Computed values

Calculations on SiI<sub>2</sub>N(C(CH<sub>3</sub>)(NCH<sub>3</sub>))(CH<sub>3</sub>)* → Me-amd* + SiI<sub>2</sub>* on Ni-terminated δ-Ni<sub>2</sub>Si(100) (b < a < c) (Me-amd: N,N'-dimethylacetamidinate) with harmonic transition-state theory on RPBE//rev-vdW-DF2 (remark: the barrier may be too low, as DFT didn't follow the whole path) yield a lg(k<sub>fwd</sub>/s⁻¹) at 200 °C of 11.4, a lg(k<sub>fwd</sub>/s⁻¹) at 300 °C of 11.7 and a lg(k<sub>fwd</sub>/s⁻¹) at 400 °C of 11.9. Calculations on the initial uptake of bis(cyclopentadienyl)dimethylhafnium after the inhibitor 3-hexyne (100 Pa; a full layer wherever it stays) on bare W(110) versus amorphous SiO2 with 4.1 OH per nm² (precursor at 10 Pa) with transition-state theory on rev-vdW-DF2//r2SCAN+rVV10 (no better than guessing on published processes) (remark: this method missed its lab check on sticking probabilities; first steps on ideal surfaces, not a film's selectivity; one patch of a glass that a learned potential made; the slab has a lower form; this approach missed its lab check on selectivity; uptake on W(110) may be too low) yield a decadic logarithm of the uptake rate ratio r(W(110))/r(SiO<sub>2</sub>) at 150 °C of -36.7, a decadic logarithm of the uptake rate ratio r(W(110))/r(SiO<sub>2</sub>) at 250 °C of -31.2 and a decadic logarithm of the uptake rate ratio r(W(110))/r(SiO<sub>2</sub>) at 350 °C of -28.0. Calculations on an isolated pair of neutral Ru and Ir atoms (lowest electronic state found, relative to the separate atoms) with scalar-relativistic LDA (remark: not checked against measurements) yield an interaction energy at a separation of 0.9 Å of 396.8 eV and an interaction energy at a separation of 1 Å of 235.7 eV. Calculations on the reaction SiHCH3* → CH3* + SiH* on Si/Ti-terminated C54-TiSi2(131) (axes a < b < c) with harmonic transition-state theory on RPBE//rev-vdW-DF2 yield a lg(k<sub>fwd</sub>/s⁻¹) at 200 °C of 3.3, a lg(k<sub>fwd</sub>/s⁻¹) at 300 °C of 4.9, a lg(k<sub>fwd</sub>/s⁻¹) at 400 °C of 6.1 and a log₁₀(k_−1/s⁻¹), reverse step, per site with θ = 1 for each reacting adsorbate, T = 300 °C of 8.5. Calculations on an O atom (bonded to 1 In, 1 Ga and 1 Zn; 1.66 Å from the defect) at interstitial H (charge -1; as a hydroxyl; nearest metals In at 2.6 Å, In at 2.6 Å, Ga at 2.6 Å, In at 3.0 Å and In at 3.1 Å) in amorphous oxide with a metal composition of In:Ga:Zn = 2:1:1 with DFT-r2SCAN (remark: not checked against measurements; a learned potential made the glass; it may ionize in a larger cell; metals trap two of the electrons, and in HSE06 such forms are almost never as stable as charge +1; includes a lasting rearrangement of the glass; without the cell's charged background, about 0.2 eV higher per unit of positive charge; with the core hole its sign may differ) yield an initial-state contribution to the O 1s binding energy shift from the average over O atoms in the defect-free film of -0.04 eV and an initial-state oxygen 1s core-electron binding energy minus that of the same atom without the defect of 0.20 eV. Calculations on the bond scission of adsorbed CH<sub>3</sub>CH<sub>2</sub>OH that gives CH<sub>3</sub>CHOH* and H* on nickel (111) with r2SCAN+rVV10//rev-vdW-DF2 (remark: the same calculation in rev-vdW-DF2 missed its lab check) yield a reaction barrier measured from the adsorbed reactant of 0.95 eV and an apparent activation energy relative to the gas-phase reactant of 0.12 eV. With scalar-relativistic r2SCAN, we obtain for a single gas-phase pair of neutral Cr and Au atoms (lowest state found, head-on (180° c.m. scattering), c.m. energies) (remark: not checked against measurements) a distance of closest approach at 1000 eV of 0.647 Å and a distance of closest approach at 3000 eV of 0.4657 Å. Calculations on the Si-Si bond-breaking attack of HF<sub>2</sub>⁻(aq) on the Si(OH)<sub>3</sub>-SiH<sub>3</sub> cluster model of silicon (extra explicit waters: 3, etchant: 1 M, mechanism: associative, path: alternative to the lowest found) with r2SCAN-D4/SMD//B3LYP-D4 (remark: this method missed its lab check) yield an overall free-energy barrier ΔG‡ (25 °C, largest climb from the reactants or any earlier minimum) of 52.4 kJ mol⁻¹.